First-principles data

Q: What does r²SCAN-D4//ωB97X-D3(BJ) give for the gas-phase EI fragmentation WHF + e⁻ → [WF]⁺ + H + 2e⁻ (remark: not checked against measurements)?
A: The 0 K thermochemical threshold energy is 11.15 eV.

Task: estimate the rev-vdW-DF2 result for an ordered monolayer of the alkene C4H8 (Si-H* + R-CH=CH2 → Si-CH2CH2R*, R = ethyl) on H-terminated Si(111) (one H per surface Si atom) (molecules packed at 3.13 per nm², 2 to a cell).
Answer: avg. no. of bonds to substrate 1 per molecule and mean d(C_mol–Si_surf) 1.91 angstrom

Q: What does PBEsol + Kubo-Greenwood give for randomly placed Al atoms on Ta sites in tantalum carbide (TaC) in No. 225 (concentration 12% on the tantalum sublattice, 5.8 per 100 sites overall, frozen ions, orientationally averaged) (remark: not checked against measurements)?
A: The residual (zero-temperature) resistivity is 25.4 μΩ-cm and the ρ_res/c (c = defect concentration) is 4.4 μΩ cm per % of sites.

Q: What does PBEsol on HSE06 geometries give for Fe on Ga's site in InGaZnO4 in P2/m (Ga and Zn ordered in rows, charge 0, spin 5/2, about Cs symmetry, nucleus: Fe with 5 O at 1.89 to 2.17 Å, part of the defect and with the most spin)?
A: The spin-up minus spin-down electron count in the atom's Voronoi cell is 3.975 electrons.

Task: estimate the LAK on r²SCAN geometries result for an O atom (bonded to 2 In and 2 Zn; 3.21 Å from the defect) at interstitial H (charge +1; as a hydroxyl; nearest metals Zn at 2.3 Å, Zn at 2.4 Å, Ga at 2.5 Å, In at 2.9 Å and In at 2.9 Å) in amorphous mixed oxide of indium, gallium and zinc in the atomic proportions 2:1:3 (remark: such values missed their lab check; a learned potential made the glass).
Answer: ¹⁷O quadrupole coupling C_Q (eQV_zz/h) -1.31 MHz

Task: estimate the ωB97M-V//ωB97X-D3(BJ) result for gaseous Ir(CO)(CNMe) (name: carbonyl(methyl isocyanide)iridium) (remark: not checked against measurements; unsure, as CCSD(T) disagrees; includes a large, rough spin-orbit shift).
Answer: EA (vertical) 0.15 eV

Q: What does HSE06 give for wurtzite AlN with Ca on 8.33% of the cation sites and O on 8.33% of the anion sites (stress-free, one quasi-random Al44Ca4N44O4 cell, single domain) (remark: the same calculation in r2SCAN+rVV10 missed its lab check)?
A: The piezoelectric coefficient d33 is 7.4 pm/V, the piezoelectric coefficient d31 is -2.9 pm/V, the piezoelectric coefficient d15 is -3.1 pm/V and the substrate-clamped piezoelectric response d33,f along c is 5.28 pm/V.

Q: What does r²SCAN give for substitutional C on the Si site complexed with the H interstitial in low quartz (silica) (charge -1, C1 symmetry, atom: the defect's C, with 1 H and 3 O as neighbours)?
A: The highest single-atom vibrational wavenumber with all other atoms frozen is 1244 cm^-1, the ν̃_E (intermediate-stiffness axis, all other atoms fixed) is 909 cm^-1 and the single-atom vibrational frequency in the softest direction with all other atoms frozen is 872 cm^-1.

Q: What does r²SCAN+rVV10 give for a free-standing (110) slab of tetragonal (P42/nmc) HfO2 with 3 cation layers (Miller indices referred to a 3.6 × 3.6 × 5.2 Å cell, clean surface) (remark: not checked against measurements; the film left that phase as it relaxed, and what it became depends on the search)?
A: The average cation Bader charge in cation layer 1 from the surface (averaged over both surfaces) is 2.58 e and the average cation Bader charge in cation layer 2 from the surface (averaged over both surfaces) is 2.63 e.

Task: estimate the ωB97M(2)//PBE0-D3(BJ) result for the gas-phase reaction Zr(NMe2)3(O2CH) → ZrH(NMe2)3 + CO2 (remark: not checked against measurements).
Answer: molar enthalpy of reaction, Δ_rH_m, at 298 K 182.1 kJ/mol

Task: estimate the harmonic transition-state theory on optB88-vdW//rev-vdW-DF2 result for SiCl2N(CH3)2* → N(CH3)2* + SiCl2* on Ru/Si-terminated RuSi(110) with the CsCl structure (remark: the same calculation in rev-vdW-DF2 missed its lab check on barriers).
Answer: log10 of the forward rate constant in s⁻¹ at 200 °C 4.9, log10 of the forward rate constant in s⁻¹ at 300 °C 6.5, log10 of the forward rate constant in s⁻¹ at 400 °C 7.6 and base-10 logarithm of the per-site reverse rate constant in s⁻¹ at 300 °C and unit coverages 11.4

Task: estimate the r²SCAN result for a Zn atom (bonded to 5 O at 1.95 to 2.29 Å) in amorphous mixed oxide of indium, gallium and zinc in the atomic proportions 5:1:6 (defect-free quenched configuration #3) (remark: such values missed their lab check; a learned potential made the glass).
Answer: ⁶⁷Zn quadrupolar coupling constant C_Q 20.8 MHz and quadrupolar asymmetry parameter η_Q 0.79